Computed values

amorphous InGaZnO4 of low density (4.75 g/cm³), In atom (bonded to 5 O at 2.08 to 2.27 Å), defect-free, quenched sample 8 by LAK on r2SCAN geometries (remark: such values missed their lab check, which had only other elements; a learned potential made the glass) → ¹¹⁵In quadrupolar coupling constant C_Q -153 MHz
amorphous In-Ga-Zn oxide (In:Ga:Zn = 2:1:1), In atom (bonded to 5 O; to 4 O without the defect; 2.93 Å from the defect) at interstitial H (charge +1; as a hydroxyl; nearest metals Zn at 2.3 Å, In at 2.6 Å, In at 2.7 Å, In at 2.9 Å and In at 2.9 Å) by LAK on r2SCAN geometries (remark: such values missed their lab check, which had only other elements; a learned potential made the glass; the sign means little, as η is near 1) → ¹¹⁵In quadrupolar coupling constant C_Q -323 MHz
amorphous 4:1:1 indium-gallium-zinc oxide, In atom (bonded to 5 O; 3.07 Å from the defect) at an O vacancy holding one H (charge +1; as H on metal; the missing O was bonded to 3 In and 1 Ga; nearest metals In at 2.2 Å, In at 2.2 Å, In at 2.3 Å, Ga at 2.4 Å and In at 3.1 Å) by LAK on r2SCAN geometries (remark: such values missed their lab check, which had only other elements; a learned potential made the glass) → ¹¹⁵In quadrupolar coupling constant C_Q -78 MHz
In₂O₃ with an amorphous structure, In atom (neighbours O at 2.05, 2.14, 2.15, 2.35 and 2.55 Å; H at 1.84 Å; nearest metal In at 3.18 Å; 1.84 Å from the defect) at interstitial H (charge -1; as H on metal; nearest metals In at 1.8 Å, In at 2.0 Å, In at 2.8 Å, In at 3.2 Å and In at 3.3 Å) by LAK on r2SCAN geometries (remark: such values missed their lab check, which had only other elements; a learned potential made the glass; usually not the lowest form at this charge; the sign means little, as η is near 1) → ¹¹⁵In quadrupolar coupling constant C_Q 266 MHz, asymmetry η_Q of the quadrupole coupling tensor 0.98
amorphous 2:2:1 indium-gallium-zinc oxide, In atom (with a share of the trapped electrons; neighbours O at 2.15, 2.15, 2.28, 2.40 and 2.59 Å; nearest metal In at 2.90 Å; 2.73 Å from the defect) at interstitial H (charge -1; as a hydroxyl; nearest metals In at 2.6 Å, In at 2.6 Å, In at 2.7 Å, Ga at 2.8 Å and In at 2.8 Å) by r2SCAN (remark: such values missed their lab check, which had only other elements; a learned potential made the glass; it may ionize in a larger cell; metals trap two of the electrons, and in HSE06 such forms are almost never as stable as charge +1) → ¹¹⁵In quadrupolar coupling constant C_Q 303 MHz, asymmetry η_Q of the quadrupole coupling tensor 0.21
amorphous 10:1:1 indium-gallium-zinc oxide, In atom (bonded to 6 O; 3.97 Å from the defect) at an O vacancy holding two H (charge 0; as two H on metals; the missing O was bonded to 3 In and 1 Zn; nearest metals In at 2.1 Å, In at 2.2 Å, Zn at 2.3 Å, In at 3.1 Å and In at 3.2 Å) by r2SCAN (remark: such values missed their lab check, which had only other elements; a learned potential made the glass) → ¹¹⁵In quadrupolar coupling constant C_Q 186 MHz, asymmetry η_Q of the quadrupole coupling tensor 0.75
amorphous 2:1:2 indium-gallium-zinc oxide, In atom (bonded to 5 O at 2.10 to 2.28 Å), pristine structure from quench run 2 by LAK on r2SCAN geometries (remark: such values missed their lab check, which had only other elements; a learned potential made the glass) → ¹¹⁵In quadrupolar coupling constant C_Q -172 MHz
non-crystalline In-Ga oxide of metal composition In:Ga = 3:1, In atom (bonded to 6 O at 2.15 to 2.31 Å), pristine structure from quench run 4 by LAK on r2SCAN geometries (remark: such values missed their lab check, which had only other elements; a learned potential made the glass) → ¹¹⁵In quadrupolar coupling constant C_Q 127 MHz
amorphous 3:1:2 indium-gallium-zinc oxide, In atom (bonded to 5 O and 1 H; to 6 O without the defect; 1.90 Å from the defect) at interstitial H (charge -1; as H on metal; nearest metals Ga at 1.7 Å, In at 1.9 Å, Zn at 2.2 Å, Ga at 3.0 Å and In at 3.4 Å) by HSE06 on r2SCAN geometries (remark: such values missed their lab check, which had only other elements; a learned potential made the glass; the structure isn't a minimum in HSE06; usually not the lowest form at this charge) → ¹¹⁵In quadrupolar coupling constant C_Q 164 MHz
amorphous 3:1:1 indium-gallium-zinc oxide, In atom (bonded to 6 O; 3.53 Å from the defect) at an O vacancy holding one H (charge -1; as H on metal; the missing O was bonded to 2 In and 1 Ga; nearest metals Ga at 1.9 Å, In at 2.2 Å, In at 2.5 Å, In at 3.5 Å and In at 3.7 Å) by HSE06 on r2SCAN geometries (remark: such values missed their lab check, which had only other elements; a learned potential made the glass; it may ionize in a larger cell; metals trap two of the electrons, and in HSE06 such forms are almost never as stable as charge +1) → ¹¹⁵In quadrupolar coupling constant C_Q 174 MHz
amorphous 5:1:3 indium-gallium-zinc oxide, In atom (bonded to 5 O and 1 H; to 5 O without the defect; 2.30 Å from the defect) at an O vacancy holding two H (charge +2; as one H on metal and a hydroxyl; the missing O was bonded to 3 In and 1 Ga; nearest metals Ga at 1.8 Å, In at 2.3 Å, In at 2.3 Å, In at 2.3 Å and In at 3.5 Å) by LAK on r2SCAN geometries (remark: such values missed their lab check, which had only other elements; a learned potential made the glass) → ¹¹⁵In quadrupolar coupling constant C_Q -278 MHz